NiPdP (P6̄2m, hexagonal), r2SCAN lattice parameters and atomic positions; LAK; vF (Fermi-surface average): 4.01 ×10⁵ m/s
the reaction AlFI* → AlI* + F* on Al-terminated Al3Ta(110); harmonic transition-state theory on r2SCAN+rVV10//rev-vdW-DF2 (remark: the same calculation in rev-vdW-DF2 missed its lab check on barriers); decadic logarithm of the forward rate coefficient in s⁻¹ at 200 °C: 5.1; decadic logarithm of the forward rate coefficient in s⁻¹ at 300 °C: 6.5; decadic logarithm of the forward rate coefficient in s⁻¹ at 400 °C: 7.5
the gas-phase dissociative electron attachment e⁻ + ZnMe(NHtBu) → Zn(NHtBu) + CH3⁻; r2SCAN-D4//ωB97X-D3(BJ) (remark: not checked against measurements); 0 K thermochemical threshold energy: 3.14 eV
gaseous GaHMeCl, name: chlorohydrido(methyl)gallium; PBE0-D3(BJ)//ωB97X-D3(BJ); IE_v: 10.23 eV
fluorinated monoclinic ZrO2(-111), with 18.0 F per nm², reaction Zr* + 4 F* + 4 Zn(C2H5)2(g) → Zr vacancy + Zr(C2H5)4(g) + 4 ZnF(C2H5)(g) at a top Zr atom (originally bonded to already come out onto the surface, 6.4 Å from its site, and has 6 F), in a rebuilt form of the surface, 1.33 nm² cell; r2SCAN+rVV10 (remark: this method missed its lab check on which materials etch; the surface has many rebuilt forms, and lower ones may exist; the surface is metastable, as it has a lower form); net reaction energy per atom removed: 7.55 eV
elemental silicon-I, (Ga_Si–N_Si) defect complex, charge 0, C3v symmetry, atom: the defect's N, with 3 Si as neighbours; r2SCAN meta-GGA; on-site IFC along the stiffest principal axis (rest of the lattice fixed): 16.0 eV/Å²; second-largest eigenvalue of the single-atom Hessian (all other atoms frozen): 15.8 eV/Å²; minimum principal value of the onsite force-constant tensor Φii (all other atoms clamped): 5.42 eV/Å²
reaction NbHCp2* → NbH(Cp)* + (Cp)* on Si-terminated NbSi2(10-12); r2SCAN+rVV10//rev-vdW-DF2 (remark: this method puts whole depositions too far uphill); energy change of the surface reaction, each species adsorbed on its own: -1.27 eV
amorphous Al₂O₃ film surface carrying 7.2 fluorine atoms per nm², reaction Al(hfac)2* + F* → Al vacancy + AlF(hfac)2(g) at a top Al atom (originally bonded to 2 O and 2 F), surface area of 1.11 nm² per cell; RPBE//r2SCAN+rVV10 (remark: not checked against measurements; a state may be metastable; crowded by its periodic images; one patch of a glass that a learned potential made; the surface is metastable, as it has a lower form); energy required for desorption of the etch product: 0.07 eV
metathesis reaction MoO₂F₂ + Al(CH₃)₃ → MoO₂(CH₃)F + Al(CH₃)₂F in the gas phase; r2SCAN-D4//ωB97X-D3(BJ) (remark: not checked against measurements); ΔH of reaction at 298 K: -70.2 kJ/mol
pristine Rh(111), S atom (in OS; bonded to O, and to 3 Rh of the surface) of reacted SOCl2 (split into OS (on Rh) and 2 × Cl (on Rh)), θ = 1.01 nm⁻²; RPBE ΔSCF on r2SCAN+rVV10 geometries (remark: other products may be lower); S 2p3/2 core-level binding energy relative to EF (calibrated against one experimental peak): 163.93 eV
bare Cu(111) surface, reaction Ru(dmbd)(CO)3 → Ru(dmbd)(CO)2* + CO* (Ru(dmbd)(CO)3 = tricarbonyl(2,3-dimethylbutadiene)ruthenium) at a full inhibitor layer of ethanol (bound by EtOH → C2H5O* + ½ H2; 4.7 per nm²), A = 1.48 nm², P = 10 Pa; transition-state theory on r2SCAN+rVV10 (remark: not checked against measurements; from a constrained structure, not a true saddle; the inhibitors move aside, over an unknown barrier; with estimated vibrations); Arrhenius activation energy for reaction from the adsorbed state (250 °C): 1.08 eV; log10 of the pre-exponential factor for the reaction from the adsorbed state in s⁻¹ at 250 °C: 11.1; decadic logarithm of the rate coefficient in s⁻¹ for reaction out of the adsorbed state at 250 °C: 0.7; log10 of the backward rate constant (s⁻¹) at 250 °C: 12.1; log10(forward TOF / s⁻¹) at 250 °C, without the back reaction: -10.0
gaseous CBr, name: bromomethylidyne radical; r2SCAN-D4//ωB97X-D3(BJ); first adiabatic ionization energy: 8.93 eV
Ag (Fm-3m), W on Ag's site at the coherent twin boundary on (111); r2SCAN meta-GGA (remark: this method missed its lab check); Δγ per 1% of sites (dilute random solution estimate): 1.2 mJ/m²
baddeleyite (zirconium oxide), N_O center, charge +2, spin 1/2, on the O site with 3 Zr at a mean 2.09 Å, about C1 symmetry, nucleus: N with 1 O at 1.38 Å and 2 Zr at 2.15 to 2.26 Å, part of the defect and with the most spin; PBEsol on HSE06 geometries; ¹⁴N isotropic hyperfine coupling constant: 20.9 MHz; dipolar hyperfine coupling T of ¹⁴N (A∥ = A_iso + 2T): 35.2 MHz; ¹⁴N quadrupole coupling constant e²qQ/h: -6.34 MHz; spin density integrated over the atom's Voronoi cell: 0.696 electrons
H at an interstitial site in amorphous In-Ga oxide (In:Ga = 1:5 at. ratio), hydroxyl form, q = +1, O bound to Ga/In at 1.96/2.15 Å, next-closest O to H 1.69 Å away; r2SCAN meta-GGA (remark: a learned potential made the glass; this method's wavenumbers just missed their lab check); harmonic O–H stretch wavenumber: 3120 cm⁻¹; O–H bond distance: 0.995 Å; Bader charge of H: 0.61 e
h-boron nitride, V_B center, at the measured lattice, charge -2, spin 1/2, about Cs symmetry, nucleus: N with 3 B at 1.43 to 1.61 Å, part of the defect, 2.97 Å from the atom with the most spin; r2SCAN on HSE06 geometries; ¹⁴N quadrupole coupling constant e²qQ/h: -2.96 MHz; spin density integrated over the atom's Voronoi cell: 0.000 electrons
gas-phase dissociative ionization e⁻ + CH2=CHCN → C2H3 + CN⁺ + 2 e⁻, parent molecule: acrylonitrile; CCSD(T)//ωB97X-D3(BJ); 0 K thermochemical threshold energy: 19.60 eV
bare Ru(0001), MoO2Cl2 adsorbed on a full inhibitor layer of (dimethylamino)trimethylsilane (bound by SiMe3(NMe2) → SiC5H14N* + ½ H2; 1.9 per nm²), 1.57 nm² cell; optB88-vdW//r2SCAN+rVV10 (remark: not checked against measurements; it binds more strongly between the inhibitors); molecular adsorption energy (negative if bound): -0.98 eV
amorphous Si₃N₄ with surface densities of 4.3 NH₂ and 4.3 NH per nm², reaction Ru(tmm)(CO)3 → Ru(tmm)(CO)2* + CO (Ru(tmm)(CO)3 = tricarbonyl(trimethylenemethane)ruthenium) at a full inhibitor layer of butanal (bound by butanal → C4H8O*; 0.9 per nm²), A = 1.16 nm², P = 10 Pa; transition-state theory on optB88-vdW//r2SCAN+rVV10 (remark: not checked against measurements; its edge-sharing tetrahedra may be unusually reactive; one patch of a glass that a learned potential made; the slab has a lower form; with estimated vibrations); kB T² d ln k_des/dT for the gaseous product at 250 °C: 0.34 eV; base-10 logarithm of the product desorption rate constant in s⁻¹ at 250 °C: 11.0
AlH(CH₃)₂F* + TiF₃* -> Ti(CH₃)F₃* + AlH(CH₃)F* on γ-TiAl(110) with Al termination; harmonic transition-state theory on r2SCAN+rVV10//rev-vdW-DF2 (remark: the same calculation in rev-vdW-DF2 missed its lab check on barriers; the barrier may be too low, as DFT didn't follow the whole path; the slab's lower magnetic state isn't used); base-10 logarithm of the per-site reverse rate constant in s⁻¹ at 300 °C and unit coverages: 2.0
tantalum disilicide (TaSi₂) (P6₂22, hexagonal), vacancy-assisted zinc migration, replacing silicon, with a silicon-site vacancy as its partner; PBEsol on r2SCAN geometries (remark: not checked against measurements; activation energies built on it missed their lab check); in-plane migration barrier, (001) plane: 0.81 eV; upper bound on the barrier to 3D long-range migration, Em: 0.89 eV; peak energy of the highest impurity–vacancy exchange step, measured from the most strongly bound impurity–vacancy pair: 0.81 eV
Ir(111) with adsorbed IrI₃; detailed balance with unit sticking on optB88-vdW//rev-vdW-DF2 (remark: the same calculation in rev-vdW-DF2 missed its lab check on binding energies); log10 of the thermal desorption rate constant k_des in s⁻¹ at 200 °C: -44.2; log10 of the thermal desorption rate constant k_des in s⁻¹ at 300 °C: -33.3; log10 of the thermal desorption rate constant k_des in s⁻¹ at 400 °C: -25.6
Ge(111), with one H on each top Ge atom, etch step (*Ge)3GeH + HCl(g) → (*Ge)3GeCl + H2(g) (HCl replacing H), 1.25 nm² cell; transition-state theory on RPBE//r2SCAN+rVV10 (remark: r2SCAN+rVV10 missed its lab check on barriers); log10 of the rate of passage through the TS in s⁻¹ per free site from the gas-phase reactant at 1 Torr and 25 °C: -19.3; log10 of the rate of passage through the TS in s⁻¹ per free site from the gas-phase reactant at 1 Torr and 250 °C: -9.3; log10 of the rate of passage through the TS in s⁻¹ per free site from the gas-phase reactant at 1 Torr and 600 °C: -3.9
gas-phase dissociation As(OMe)2⁺ → As(OMe)⁺ + OCH3; ωB97M-V//ωB97X-D3(BJ) (remark: not checked against measurements); dissociation energy D_0: 4.02 eV